Computed values

When Pt10NbTa [C2/m] is calculated with r²SCAN, the mean nearest-neighbour (NN) distance of niobium for a coordination number of 12 is 2.775 angstrom and the mean nearest-neighbour (NN) distance of tantalum for a coordination number of 12 is 2.773 angstrom.
When MoNb3Hf2 [Cmmm] is calculated with r²SCAN, the mean nearest-neighbour (NN) distance of niobium for a coordination number of 12 is 3.021 angstrom.